Computed values

r2SCAN run on TiCrRhGa in F4̄3m, cubic finished: Ti 3d orbital occupancy per atom = 2.8, band center ε_3d − EF of occupied Ti states = -2.71 eV, Cr 3d orbital occupancy per atom = 5.0, band center ε_3d − EF of occupied Cr states = -2.71 eV, Rh 4d orbital occupancy per atom = 8.3, band center ε_4d − EF of occupied Rh states = -3.51 eV
r2SCAN run on Ca₂IrPd₃Sb₄ in P4̄m2, tetragonal finished: Im ε_inter at ħω = 0.5 eV = 78, Im ε_inter at ħω = 0.75 eV = 53, Im ε_inter at ħω = 1 eV = 29, Im ε_inter at ħω = 1.25 eV = 21, Im ε_inter at ħω = 1.5 eV = 14, Im ε_inter at ħω = 2 eV = 7.7
r2SCAN+rVV10 shifted to the HSE06 gap run on KNa₂IrBr₆ in R3, rhombohedral finished: n(0) = 1.87, high-frequency dielectric constant = 3.50, refractive index n (λ = 589 nm) = 1.93, zero-frequency electronic birefringence Δn(0) = 0.010, birefringence at a wavelength of 589 nm = 0.015, constringence = 19
r2SCAN run on Fe₁₂SiB₅ in Immm, orthorhombic finished: μ_Si = -0.10 μ_B